Simulation summary

| compound | space group | theory | enthalpy of formation [eV per atom] |
|---|---|---|---|
| Ni5SnSb | P4/mmm | DFT-r2SCAN | -0.09 |
| Mn₆C₂N | P3̄1m | DFT-r2SCAN | -0.15 |
| NaLiPtF6 | P-31c | DFT-r2SCAN | -2.28 |
| YWB4 | Pbam | DFT-r2SCAN | -0.64 |
| CsSO3F | P21/c | DFT-r2SCAN | -1.99 |
| ZnGaF6 | R-3 | DFT-r2SCAN | -2.35 |
| Mn3B7O13I | F-43c | r2SCAN+U | -2.49 |
| metaarsenious acid | Pna2₁ | r2SCAN+rVV10 | -1.20 |
| intermetallic Cu₄AuZn₈ | I4/mmm | DFT-r2SCAN | -0.08 |
| scandium iridium palladium germanide Sc₂IrPd₃Ge₄ | P4̄m2 | DFT-r2SCAN | -0.64 |
| calcium copper germanide CaCuGe | P6₃/mmc | DFT-r2SCAN | -0.49 |
| sodium barium neptunium oxide NaBa₃NpO₆ | R3̄c | r2SCAN+U | -3.00 |